Calculated properties

Within DFT-PBEsol, rhombohedral InO2Sn [#166] is found to have a modulus of rigidity (G) of 43 GPa and a tensile modulus of 116 GPa.
orthorhombic SiTa [#71] was studied in DFT-r2SCAN, where its bulk modulus B equals 191 GPa.
monoclinic IrO4Pd [#10] (spin polarisation off) was studied in DFT-r2SCAN, where its theoretical density equals 9.47 g/cm³, its E_coh equals 4.47 eV per atom and its electronic density of states at the Fermi level N(EF) equals 0.588 per eV per atom.
otavite (cadmium(II) carbonate) was studied in derived from HSE06, and from the study of self-trapping (r2SCAN+rVV10, with the carrier's self-interaction removed), with any spin-orbit correction, where its calculated bandgap with any SOC correction, minus the depth of the hole polaron level equals 3.61 eV.